Relaxed structures from a DFT study of interstitial Li at the threading edge (a-type) dislocation in AlN (P63mc)

They can include metastable forms and reference structures, such as a clean host or a free molecule. Learned potentials proposed many of the starting structures, and made any amorphous part.

The defect in the perfect supercell (Al336LiN336, charge -3), relaxed in r2SCAN:
673
Lattice="17.088 -18.8346 0 20.1949 18.8346 0 0 0 9.9566" pbc="T T T"
Al 32.524 -0.955 0.065
Al 35.829 -0.955 0.065
Al 34.177 1.907 0.065
N 17.107 -17.031 1.882
N 21.746 -14.352 1.884
N 15.546 -14.333 1.87
N 18.642 -14.347 1.883
N 10.871 -11.651 1.883
N 13.982 -11.651 1.882
N 17.093 -11.65 1.883
N 20.194 -11.659 1.884
N 23.299 -11.662 1.884
N 9.321 -8.965 1.884
N 12.428 -8.963 1.883
N 15.536 -8.963 1.883
N 18.644 -8.964 1.884
N 21.747 -8.969 1.884
N 24.852 -8.972 1.884
N 7.77 -6.277 1.884
N 10.875 -6.275 1.884
N 13.982 -6.274 1.884
N 17.089 -6.274 1.884
N 20.195 -6.276 1.884
N 23.299 -6.279 1.884
N 26.404 -6.282 1.884
N 29.51 -6.288 1.883
N 6.219 -3.588 1.883
N 9.324 -3.586 1.884
N 12.429 -3.584 1.884
N 15.536 -3.584 1.884
N 18.642 -3.584 1.884
N 21.747 -3.586 1.884
N 24.85 -3.589 1.883
N 27.955 -3.593 1.882
N 31.06 -3.606 1.87
N 1.574 -0.897 1.87
N 4.671 -0.897 1.883
N 7.772 -0.895 1.884
N 10.877 -0.894 1.884
N 13.982 -0.893 1.884
N 17.089 -0.893 1.884
N 20.194 -0.894 1.884
N 23.298 -0.895 1.884
N 26.399 -0.897 1.883
N 29.496 -0.897 1.87
N 32.593 -0.915 1.924
N 35.76 -0.915 1.924
N 3.11 1.792 1.883
N 6.214 1.793 1.884
N 9.321 1.795 1.884
N 12.428 1.797 1.884
N 15.536 1.798 1.884
N 18.643 1.797 1.884
N 21.749 1.796 1.884
N 24.856 1.794 1.884
N 27.96 1.792 1.883
N 31.051 1.804 1.882
N 34.177 1.828 1.924
N 7.765 4.483 1.884
N 10.873 4.486 1.884
N 13.982 4.487 1.884
N 17.089 4.488 1.884
N 20.197 4.487 1.884
N 23.305 4.485 1.885
N 26.412 4.483 1.884
N 29.516 4.487 1.883
N 32.613 4.501 1.87
N 9.318 7.173 1.884
N 12.427 7.176 1.884
N 15.535 7.178 1.884
N 18.643 7.178 1.885
N 21.751 7.175 1.885
N 24.859 7.172 1.885
N 27.964 7.175 1.884
N 10.871 9.861 1.884
N 13.98 9.865 1.884
N 17.089 9.868 1.884
N 20.198 9.865 1.884
N 23.307 9.861 1.884
N 26.412 9.864 1.884
N 21.756 12.547 1.883
N 15.532 12.553 1.883
N 18.645 12.553 1.883
N 24.861 12.552 1.884
N 17.089 15.225 1.882
N 20.206 15.228 1.87
N 23.31 15.242 1.882
Al 20.19 -15.25 2.473
Al 13.982 -15.203 2.469
Al 17.088 -15.247 2.477
Al 18.64 -12.558 2.474
Al 21.745 -12.559 2.474
Al 12.425 -12.547 2.471
Al 15.538 -12.547 2.471
Al 10.874 -9.861 2.474
Al 13.982 -9.86 2.473
Al 17.09 -9.86 2.473
Al 20.194 -9.867 2.474
Al 23.299 -9.868 2.474
Al 26.406 -9.868 2.474
Al 9.323 -7.173 2.474
Al 12.429 -7.171 2.474
Al 15.536 -7.171 2.473
Al 18.642 -7.172 2.474
Al 21.747 -7.176 2.474
Al 24.852 -7.178 2.474
Al 27.958 -7.18 2.474
Al 4.666 -4.487 2.473
Al 7.771 -4.484 2.474
Al 10.876 -4.482 2.474
Al 13.982 -4.481 2.474
Al 17.089 -4.481 2.474
Al 20.194 -4.482 2.474
Al 23.299 -4.485 2.473
Al 26.404 -4.488 2.473
Al 29.509 -4.493 2.471
Al 3.118 -1.796 2.471
Al 6.22 -1.794 2.473
Al 9.324 -1.792 2.474
Al 12.43 -1.79 2.474
Al 15.536 -1.79 2.473
Al 18.641 -1.79 2.474
Al 21.746 -1.792 2.474
Al 24.85 -1.795 2.473
Al 27.952 -1.796 2.471
Al 31.031 -1.817 2.469
Al 34.177 -1.812 2.457
Al 1.554 0.896 2.477
Al 4.659 0.896 2.474
Al 7.767 0.898 2.474
Al 10.875 0.9 2.474
Al 13.982 0.901 2.473
Al 17.089 0.901 2.473
Al 20.196 0.9 2.474
Al 23.303 0.898 2.474
Al 26.41 0.897 2.474
Al 29.516 0.896 2.477
Al 32.608 0.905 2.457
Al 35.745 0.905 2.457
Al 6.21 3.586 2.474
Al 9.319 3.589 2.474
Al 12.428 3.59 2.474
Al 15.536 3.591 2.474
Al 18.643 3.591 2.474
Al 21.751 3.589 2.474
Al 24.859 3.587 2.474
Al 27.968 3.584 2.473
Al 31.07 3.587 2.477
Al 7.764 6.276 2.474
Al 10.873 6.279 2.474
Al 13.982 6.281 2.474
Al 17.089 6.282 2.474
Al 20.197 6.281 2.474
Al 23.305 6.278 2.474
Al 26.413 6.275 2.474
Al 29.518 6.277 2.474
Al 12.428 8.97 2.474
Al 15.536 8.973 2.474
Al 18.642 8.972 2.474
Al 21.75 8.969 2.474
Al 24.859 8.965 2.474
Al 27.965 8.967 2.474
Al 13.981 11.661 2.474
Al 17.089 11.665 2.473
Al 20.196 11.66 2.474
Al 23.307 11.655 2.474
Al 26.413 11.657 2.474
Al 15.535 14.349 2.477
Al 18.643 14.349 2.477
Al 21.756 14.342 2.471
Al 20.235 17.018 2.469
N 13.982 -15.19 4.332
N 31.019 -1.824 4.332
N 34.177 -1.796 4.336
N 32.622 0.897 4.336
N 35.731 0.897 4.336
N 20.246 17.011 4.332
N 20.19 -15.25 4.373
N 17.082 -15.25 4.377
N 18.64 -12.558 4.374
N 21.745 -12.559 4.373
N 12.425 -12.54 4.369
N 15.539 -12.54 4.368
N 10.874 -9.859 4.372
N 13.982 -9.856 4.371
N 17.09 -9.858 4.372
N 20.193 -9.867 4.373
N 23.299 -9.869 4.373
N 26.405 -9.869 4.373
N 9.323 -7.173 4.373
N 12.429 -7.17 4.373
N 15.536 -7.169 4.373
N 18.642 -7.172 4.373
N 21.746 -7.177 4.373
N 24.85 -7.179 4.373
N 27.956 -7.181 4.372
N 4.67 -4.49 4.372
N 7.773 -4.484 4.373
N 10.877 -4.481 4.373
N 13.983 -4.48 4.373
N 17.088 -4.481 4.373
N 20.194 -4.483 4.373
N 23.297 -4.486 4.373
N 26.4 -4.49 4.372
N 29.503 -4.496 4.369
N 3.124 -1.8 4.369
N 6.222 -1.795 4.372
N 9.325 -1.792 4.373
N 12.43 -1.79 4.373
N 15.536 -1.79 4.373
N 18.641 -1.791 4.373
N 21.746 -1.792 4.373
N 24.848 -1.795 4.372
N 27.946 -1.799 4.368
N 1.549 0.891 4.377
N 4.659 0.897 4.374
N 7.767 0.898 4.373
N 10.875 0.9 4.373
N 13.982 0.901 4.373
N 17.089 0.901 4.373
N 20.196 0.9 4.373
N 23.303 0.899 4.374
N 26.411 0.897 4.374
N 29.521 0.891 4.377
N 6.211 3.587 4.373
N 9.319 3.589 4.373
N 12.428 3.591 4.373
N 15.536 3.592 4.373
N 18.643 3.591 4.373
N 21.751 3.59 4.374
N 24.859 3.588 4.374
N 27.968 3.585 4.373
N 31.077 3.585 4.377
N 7.764 6.277 4.373
N 10.874 6.28 4.374
N 13.982 6.282 4.374
N 17.089 6.282 4.374
N 20.197 6.281 4.374
N 23.305 6.278 4.374
N 26.413 6.275 4.374
N 29.519 6.276 4.374
N 12.428 8.97 4.374
N 15.536 8.973 4.374
N 18.642 8.972 4.374
N 21.75 8.969 4.374
N 24.86 8.965 4.373
N 27.966 8.967 4.374
N 13.982 11.661 4.374
N 17.089 11.665 4.373
N 20.196 11.661 4.374
N 23.309 11.653 4.372
N 26.414 11.656 4.373
N 21.762 14.338 4.369
N 15.533 14.356 4.377
N 18.644 14.356 4.377
Al 32.589 -0.918 4.889
Al 35.764 -0.918 4.888
Al 34.177 1.833 4.889
Al 17.064 -17.055 4.986
Al 18.632 -14.358 4.966
Al 21.741 -14.355 4.963
Al 15.534 -14.338 4.963
Al 10.874 -11.654 4.962
Al 13.982 -11.652 4.96
Al 17.09 -11.654 4.962
Al 20.191 -11.663 4.963
Al 23.298 -11.663 4.963
Al 9.322 -8.967 4.963
Al 12.428 -8.964 4.962
Al 15.536 -8.964 4.962
Al 18.642 -8.966 4.963
Al 21.746 -8.971 4.963
Al 24.852 -8.972 4.963
Al 7.77 -6.278 4.963
Al 10.876 -6.275 4.963
Al 13.982 -6.274 4.962
Al 17.089 -6.274 4.962
Al 20.195 -6.276 4.963
Al 23.299 -6.28 4.963
Al 26.405 -6.282 4.962
Al 29.511 -6.284 4.962
Al 6.219 -3.588 4.962
Al 9.324 -3.585 4.963
Al 12.429 -3.584 4.963
Al 15.536 -3.583 4.963
Al 18.641 -3.584 4.963
Al 21.747 -3.586 4.963
Al 24.851 -3.589 4.962
Al 27.956 -3.592 4.96
Al 31.058 -3.594 4.963
Al 1.564 -0.904 4.963
Al 4.667 -0.898 4.962
Al 7.771 -0.895 4.963
Al 10.876 -0.894 4.963
Al 13.982 -0.893 4.963
Al 17.089 -0.893 4.963
Al 20.194 -0.894 4.963
Al 23.299 -0.895 4.963
Al 26.403 -0.898 4.962
Al 29.506 -0.905 4.963
Al 3.096 1.789 4.966
Al 6.21 1.793 4.963
Al 9.319 1.795 4.963
Al 12.428 1.797 4.963
Al 15.535 1.798 4.963
Al 18.643 1.798 4.963
Al 21.751 1.796 4.963
Al 24.86 1.793 4.963
Al 27.974 1.788 4.966
Al 31.094 1.779 4.986
Al 7.763 4.483 4.963
Al 10.873 4.486 4.963
Al 13.982 4.488 4.963
Al 17.089 4.489 4.963
Al 20.197 4.487 4.963
Al 23.306 4.484 4.963
Al 26.417 4.48 4.963
Al 29.526 4.477 4.966
Al 32.624 4.496 4.963
Al 9.318 7.173 4.963
Al 12.428 7.177 4.963
Al 15.536 7.18 4.963
Al 18.643 7.18 4.963
Al 21.751 7.176 4.963
Al 24.861 7.171 4.963
Al 27.967 7.171 4.964
Al 10.871 9.863 4.963
Al 13.982 9.87 4.964
Al 17.089 9.874 4.963
Al 20.196 9.87 4.964
Al 23.306 9.862 4.963
Al 26.413 9.863 4.963
Al 15.536 12.568 4.966
Al 18.641 12.567 4.966
Al 21.754 12.551 4.962
Al 24.86 12.553 4.962
Al 20.207 15.241 4.963
Al 23.309 15.243 4.96
Al 17.089 15.274 4.986
N 32.484 -0.978 6.721
N 35.87 -0.978 6.721
N 34.177 1.954 6.721
N 17.036 -17.072 6.879
N 18.631 -14.359 6.864
N 21.742 -14.354 6.863
N 15.547 -14.309 6.86
N 20.191 -11.662 6.863
N 23.298 -11.663 6.863
N 10.868 -11.644 6.86
N 13.982 -11.642 6.86
N 17.095 -11.644 6.86
N 9.32 -8.964 6.862
N 12.427 -8.961 6.862
N 15.537 -8.96 6.862
N 18.645 -8.963 6.862
N 21.746 -8.971 6.863
N 24.851 -8.973 6.862
N 7.77 -6.277 6.862
N 10.875 -6.274 6.862
N 13.982 -6.273 6.862
N 17.09 -6.273 6.862
N 20.195 -6.276 6.862
N 23.298 -6.28 6.862
N 26.402 -6.285 6.862
N 29.506 -6.293 6.86
N 6.222 -3.589 6.862
N 9.325 -3.585 6.862
N 12.43 -3.584 6.862
N 15.536 -3.583 6.862
N 18.642 -3.584 6.862
N 21.746 -3.586 6.862
N 24.848 -3.59 6.862
N 27.947 -3.597 6.86
N 31.04 -3.62 6.86
N 1.596 -0.907 6.86
N 4.678 -0.898 6.86
N 7.774 -0.895 6.862
N 10.877 -0.894 6.862
N 13.983 -0.893 6.862
N 17.089 -0.893 6.862
N 20.194 -0.893 6.862
N 23.296 -0.895 6.862
N 26.392 -0.898 6.86
N 29.474 -0.908 6.86
N 3.094 1.788 6.864
N 6.21 1.793 6.863
N 9.32 1.795 6.863
N 12.428 1.797 6.862
N 15.536 1.798 6.862
N 18.643 1.798 6.862
N 21.751 1.796 6.863
N 24.86 1.793 6.863
N 27.976 1.788 6.864
N 31.123 1.762 6.879
N 7.763 4.483 6.863
N 10.873 4.486 6.863
N 13.982 4.488 6.863
N 17.09 4.489 6.863
N 20.198 4.487 6.863
N 23.306 4.484 6.863
N 26.416 4.48 6.863
N 29.528 4.475 6.864
N 32.611 4.525 6.86
N 9.318 7.172 6.863
N 12.427 7.177 6.863
N 15.536 7.18 6.863
N 18.643 7.179 6.863
N 21.751 7.176 6.863
N 24.861 7.171 6.863
N 27.967 7.171 6.863
N 10.87 9.859 6.862
N 13.982 9.869 6.863
N 17.089 9.873 6.863
N 20.196 9.869 6.863
N 23.308 9.858 6.862
N 26.413 9.862 6.863
N 21.76 12.541 6.86
N 15.537 12.569 6.864
N 18.641 12.569 6.865
N 24.863 12.55 6.862
N 20.225 15.215 6.86
N 23.318 15.238 6.86
N 17.089 15.307 6.879
Al 17.062 -15.278 7.443
Al 13.982 -15.201 7.418
Al 18.635 -12.565 7.45
Al 12.423 -12.536 7.449
Al 15.541 -12.536 7.449
Al 29.5 -4.501 7.449
Al 3.129 -1.8 7.449
Al 27.941 -1.8 7.449
Al 31.029 -1.818 7.418
Al 34.177 -1.575 7.412
Al 32.814 0.786 7.412
Al 35.539 0.786 7.412
Al 1.515 0.889 7.443
Al 4.65 0.895 7.45
Al 26.419 0.895 7.45
Al 29.555 0.889 7.443
Al 31.096 3.557 7.443
Al 29.524 6.269 7.45
Al 13.985 11.669 7.45
Al 20.193 11.668 7.45
Al 21.765 14.334 7.449
Al 15.548 14.387 7.443
Al 18.629 14.387 7.443
Al 20.236 17.016 7.418
Al 20.183 -15.255 7.451
Al 21.743 -12.561 7.452
Al 10.873 -9.858 7.451
Al 13.982 -9.855 7.451
Al 17.091 -9.857 7.451
Al 20.192 -9.869 7.452
Al 23.298 -9.869 7.452
Al 26.405 -9.87 7.452
Al 9.323 -7.172 7.452
Al 12.429 -7.169 7.452
Al 15.536 -7.169 7.452
Al 18.642 -7.171 7.452
Al 21.746 -7.177 7.452
Al 24.85 -7.179 7.452
Al 27.956 -7.183 7.451
Al 4.67 -4.49 7.451
Al 7.772 -4.484 7.452
Al 10.877 -4.481 7.452
Al 13.983 -4.48 7.452
Al 17.089 -4.48 7.452
Al 20.194 -4.482 7.452
Al 23.297 -4.486 7.452
Al 26.4 -4.49 7.451
Al 6.223 -1.794 7.451
Al 9.325 -1.791 7.452
Al 12.43 -1.79 7.452
Al 15.536 -1.789 7.452
Al 18.641 -1.79 7.452
Al 21.745 -1.792 7.452
Al 24.847 -1.795 7.451
Al 7.765 0.898 7.451
Al 10.874 0.9 7.452
Al 13.982 0.901 7.452
Al 17.089 0.901 7.452
Al 20.196 0.9 7.452
Al 23.305 0.899 7.451
Al 6.208 3.585 7.452
Al 9.318 3.589 7.452
Al 12.428 3.591 7.452
Al 15.536 3.592 7.452
Al 18.643 3.591 7.452
Al 21.752 3.59 7.452
Al 24.862 3.586 7.452
Al 27.976 3.58 7.451
Al 7.763 6.276 7.452
Al 10.873 6.279 7.452
Al 13.982 6.282 7.452
Al 17.089 6.283 7.452
Al 20.196 6.281 7.452
Al 23.305 6.278 7.452
Al 26.415 6.273 7.452
Al 12.429 8.972 7.452
Al 15.536 8.976 7.452
Al 18.642 8.975 7.452
Al 21.749 8.971 7.452
Al 24.86 8.964 7.452
Al 27.967 8.965 7.452
Al 17.089 11.673 7.451
Al 23.309 11.652 7.452
Al 26.414 11.656 7.452
Li 34.177 -0.001 9.046
N 13.982 -15.199 9.339
N 17.084 -15.246 9.347
N 12.426 -12.533 9.348
N 15.538 -12.533 9.348
N 29.497 -4.5 9.348
N 3.13 -1.803 9.348
N 27.94 -1.803 9.348
N 31.027 -1.819 9.339
N 1.553 0.892 9.347
N 29.517 0.892 9.347
N 31.075 3.588 9.347
N 21.769 14.334 9.348
N 15.532 14.353 9.347
N 18.646 14.352 9.347
N 20.238 17.015 9.339
N 20.192 -15.249 9.352
N 18.639 -12.556 9.351
N 21.745 -12.559 9.352
N 10.874 -9.857 9.351
N 13.982 -9.854 9.35
N 17.09 -9.856 9.351
N 20.193 -9.866 9.351
N 23.299 -9.869 9.352
N 26.405 -9.869 9.352
N 9.323 -7.172 9.351
N 12.429 -7.169 9.351
N 15.536 -7.168 9.351
N 18.642 -7.171 9.351
N 21.746 -7.177 9.351
N 24.85 -7.179 9.351
N 27.955 -7.183 9.351
N 4.672 -4.491 9.351
N 7.773 -4.485 9.351
N 10.877 -4.481 9.351
N 13.983 -4.48 9.351
N 17.088 -4.48 9.351
N 20.193 -4.483 9.351
N 23.296 -4.486 9.351
N 26.398 -4.491 9.35
N 6.224 -1.796 9.351
N 9.325 -1.792 9.351
N 12.43 -1.79 9.351
N 15.536 -1.79 9.351
N 18.641 -1.79 9.351
N 21.745 -1.793 9.351
N 24.846 -1.796 9.351
N 34.177 -1.784 9.438
N 4.66 0.895 9.351
N 7.767 0.898 9.351
N 10.875 0.9 9.351
N 13.982 0.901 9.351
N 17.089 0.901 9.351
N 20.196 0.9 9.351
N 23.303 0.898 9.351
N 26.41 0.895 9.351
N 32.632 0.891 9.438
N 35.721 0.891 9.438
N 6.211 3.587 9.352
N 9.32 3.589 9.352
N 12.428 3.591 9.352
N 15.536 3.592 9.351
N 18.643 3.591 9.352
N 21.751 3.59 9.352
N 24.859 3.588 9.352
N 27.967 3.585 9.352
N 7.764 6.277 9.352
N 10.873 6.279 9.352
N 13.982 6.282 9.352
N 17.089 6.282 9.352
N 20.197 6.281 9.352
N 23.305 6.278 9.352
N 26.413 6.275 9.352
N 29.519 6.278 9.351
N 12.427 8.97 9.351
N 15.536 8.972 9.352
N 18.643 8.972 9.352
N 21.751 8.969 9.352
N 24.86 8.965 9.352
N 27.966 8.967 9.351
N 13.98 11.661 9.351
N 17.089 11.663 9.352
N 20.198 11.66 9.351
N 23.311 11.652 9.351
N 26.415 11.656 9.351
Al 17.082 -17.045 9.933
Al 18.635 -14.354 9.937
Al 21.742 -14.354 9.941
Al 15.547 -14.327 9.929
Al 10.872 -11.651 9.94
Al 17.092 -11.65 9.94
Al 20.192 -11.662 9.94
Al 23.298 -11.663 9.941
Al 13.982 -11.648 9.939
Al 9.321 -8.966 9.941
Al 12.428 -8.963 9.94
Al 15.536 -8.962 9.94
Al 18.643 -8.965 9.941
Al 21.746 -8.971 9.941
Al 24.852 -8.972 9.941
Al 7.77 -6.278 9.941
Al 10.876 -6.275 9.941
Al 13.982 -6.273 9.941
Al 17.089 -6.274 9.941
Al 20.195 -6.276 9.941
Al 23.299 -6.28 9.941
Al 26.404 -6.283 9.94
Al 29.509 -6.287 9.94
Al 6.22 -3.588 9.941
Al 9.324 -3.585 9.941
Al 12.43 -3.584 9.941
Al 15.536 -3.583 9.941
Al 18.641 -3.584 9.941
Al 21.746 -3.586 9.941
Al 24.85 -3.589 9.94
Al 27.952 -3.594 9.939
Al 31.055 -3.61 9.929
Al 1.58 -0.899 9.929
Al 4.671 -0.898 9.94
Al 7.772 -0.895 9.941
Al 10.877 -0.894 9.941
Al 13.982 -0.893 9.941
Al 17.088 -0.893 9.941
Al 20.194 -0.894 9.941
Al 23.298 -0.895 9.941
Al 26.399 -0.898 9.94
Al 29.49 -0.899 9.929
Al 3.1 1.789 9.937
Al 6.211 1.793 9.94
Al 9.32 1.795 9.941
Al 12.428 1.797 9.941
Al 15.535 1.798 9.941
Al 18.643 1.798 9.941
Al 21.75 1.796 9.941
Al 24.859 1.793 9.94
Al 27.97 1.789 9.937
Al 31.076 1.789 9.934
Al 7.764 4.483 9.941
Al 10.873 4.486 9.941
Al 13.982 4.488 9.941
Al 17.089 4.489 9.941
Al 20.197 4.487 9.941
Al 23.306 4.484 9.941
Al 26.416 4.481 9.941
Al 29.524 4.48 9.938
Al 32.612 4.507 9.929
Al 9.318 7.173 9.941
Al 12.427 7.177 9.941
Al 15.536 7.179 9.941
Al 18.643 7.179 9.941
Al 21.751 7.176 9.941
Al 24.86 7.171 9.941
Al 27.967 7.172 9.94
Al 10.871 9.862 9.941
Al 13.981 9.869 9.94
Al 17.089 9.872 9.941
Al 20.197 9.869 9.94
Al 23.307 9.861 9.941
Al 26.413 9.863 9.941
Al 21.756 12.547 9.94
Al 15.535 12.564 9.938
Al 18.643 12.563 9.938
Al 24.861 12.552 9.941
Al 20.211 15.224 9.929
Al 23.313 15.241 9.939
Al 17.089 15.253 9.934
